Calculated properties

CaIn$_{12}$La$_{3}$ (P4/mmm), neutral La vacancy (VLa) (site 1 of 2), 32-atom cell, from the pure elements; PET-OMAD-S (machine-learned potential); defect formation energy: 2.40 eV
Cr$_{3}$GaHfSe$_{8}$ (R3m), neutral F at an interstitial site (F$_{\mathrm{i}}$), 26-atom cell, from the pure elements; r2SCAN; defect formation energy: -1.14 eV
Ge4Si11C (Cm), neutral Si vacancy (site 4 of 11), 32-atom cell, from the pure elements; PBEsol; defect formation energy: 2.50 eV
I$_{6}$In$_{2}$KY (R3), neutral I vacancy (VI) (4-fold site), 30-atom cell, from the pure elements; HSE06; defect formation energy: 3.06 eV
Cu$_{2}$Se$_{3}$Si (Imm2), neutral Se-on-Cu antisite defect (SeCu), 30-atom cell, from the pure elements; PBEsol; defect formation energy: 1.78 eV
Ga$_{3}$MgSn$_{4}$Sr$_{2}$ (C222), neutral Ga vacancy (VGa) (5-fold site), 30-atom cell, from the pure elements; HSE06 (remark: doubtful: it includes the strain energy of another functional's geometry); defect formation energy: 0.20 eV
Ga$_{4}$MgO$_{8}$Zn (C2/m), neutral O vacancy (VO) (next to 3 Ga and 1 Zn), 28-atom cell, from the pure elements; HSE06 (remark: doubtful: it includes the strain energy of another functional's geometry); defect formation energy: 4.87 eV
Al$_{6}$Co$_{3}$NiRu$_{2}$ (Pmmm), neutral C at an interstitial site (C$_{\mathrm{i}}$), 24-atom cell, from the pure elements; HSE06 (remark: doubtful: it includes the strain energy of another functional's geometry); defect formation energy: 2.00 eV
Cs$_{2}$F$_{6}$Pb (P$\bar{3}$m1), neutral Cs vacancy (VCs), 27-atom cell, from the pure elements; r2SCAN+rVV10; defect formation energy: 8.35 eV
Mg3Rh3Bi (R-3m), neutral Bi vacancy, 28-atom cell, from the pure elements; HSE06 (remark: doubtful: it includes the strain energy of another functional's geometry); defect formation energy: 2.71 eV
MgPtSn (F-43m), neutral Mg interstitial, 24-atom cell, from the pure elements; mBEEF (remark: doubtful: it includes the strain energy of another functional's geometry); defect formation energy: -0.38 eV
ordered Hf$_{0.5}$Ti$_{4.5}$Ge$_{3}$ (P312), neutral Hf-on-Ti antisite defect (HfTi) (site 1 of 4), 32-atom cell, from the pure elements; SevenNet-l3i5 (machine-learned potential); defect formation energy: 0.00 eV
CaCl$_{3}$Li (R3c), neutral Li-on-Ca antisite defect (LiCa), 40-atom cell, from the pure elements; r2SCAN; defect formation energy: 5.38 eV
LaIr3Pt2 (P6/mmm), neutral La vacancy, 36-atom cell, from the pure elements; r2SCAN; defect formation energy: 6.84 eV
SnPt2S4Se2 (P3m1), neutral Se-on-Sn antisite, 36-atom cell, from the pure elements; PBEsol (remark: doubtful: it includes the strain energy of another functional's geometry); defect formation energy: 1.61 eV
CaSnSr (P31m), neutral Sn vacancy (VSn) (next to 6 Ca and 3 Sr), 27-atom cell, from the pure elements; SevenNet-0 (machine-learned potential); defect formation energy: 2.33 eV
LaInAl (Pnma), neutral In-on-La antisite, 24-atom cell, from the pure elements; r2SCAN; defect formation energy: 2.15 eV
Au5Cu3Sn8 (P3m1), neutral N interstitial, 48-atom cell, from the pure elements; rev-vdW-DF2 (remark: doubtful: it includes the strain energy of another functional's geometry); defect formation energy: 2.45 eV
Hf$_{3}$S$_{3}$Se$_{7}$Sn$_{2}$ (P3m1), neutral S-on-Sn antisite defect (SSn) (site 2 of 2), 45-atom cell, from the pure elements; r2SCAN+D3(BJ); defect formation energy: 2.43 eV
NbWMo6 (P4/mmm), neutral Mo vacancy (site 3 of 3), 32-atom cell, from the pure elements; HSE06 (remark: doubtful: it includes the strain energy of another functional's geometry); defect formation energy: 3.97 eV
Co3CuAl2 (P4mm), neutral Al vacancy (next to 4 Al, 6 Co and 4 Cu), 24-atom cell, from the pure elements; PET-OMat-S (machine-learned potential); defect formation energy: 2.27 eV
CaLa$_{9}$Y$_{2}$ (P4/mmm), neutral La vacancy (VLa) (site 1 of 4), 24-atom cell, from the pure elements; PBEsol; defect formation energy: 1.30 eV
La$_{3}$Sb$_{5}$Zr (P6$_{3}$/mcm), neutral Sb vacancy (VSb) (7-fold site), 36-atom cell, from the pure elements; r2SCAN; defect formation energy: 1.89 eV
GaO$_{6}$Sc$_{3}$ (Cmc2$_{1}$), neutral O vacancy (VO) (site 1 of 4), 40-atom cell, from the pure elements; r2SCAN; defect formation energy: 4.91 eV
Ge$_{2}$HfO$_{8}$Zr (Pm), neutral Ge-on-Hf antisite defect (GeHf), 48-atom cell, from the pure elements; OFR2 (remark: doubtful: it includes the strain energy of another functional's geometry); defect formation energy: 6.00 eV
Au$_{2}$Cu (P$\bar{6}$2m), neutral N at an interstitial site (N$_{\mathrm{i}}$), 27-atom cell, Au-rich; LDA (remark: doubtful: it includes the strain energy of another functional's geometry); defect formation energy: 1.66 eV
Al$_{3}$AsInSb$_{3}$ (Amm2), neutral Al-on-In antisite defect (AlIn), 32-atom cell, from the pure elements; r2SCAN+rVV10; defect formation energy: -0.15 eV
RuCu3Zn4 (P4/mmm), neutral Cu-on-Ru antisite, 32-atom cell, from the pure elements; SOGGA (remark: doubtful: it includes the strain energy of another functional's geometry); defect formation energy: -0.01 eV
Ag$_{4}$Al$_{8}$Y (C2/m), neutral Al vacancy (VAl) (12-fold site), 26-atom cell, from the pure elements; r2SCAN; defect formation energy: 0.13 eV
Sr$_{5}$Tl$_{3}$ (Fmmm), neutral Sr vacancy (VSr) (site 1 of 3), 32-atom cell, Tl-rich; r2SCAN+SOC (remark: doubtful: it includes the strain energy of another functional's geometry); defect formation energy: 0.50 eV
MoRu$_{5}$Ta$_{2}$W$_{2}$ (P2/m), neutral Ru vacancy (VRu) (next to 2 Mo, 5 Ru, 2 Ta and 4 W), 30-atom cell, from the pure elements; PBEsol; defect formation energy: 2.57 eV
Ta2Ti3C5 (R-3m), neutral C vacancy (next to 3 Ta and 3 Ti), 40-atom cell, from the pure elements; r2SCAN; defect formation energy: 1.03 eV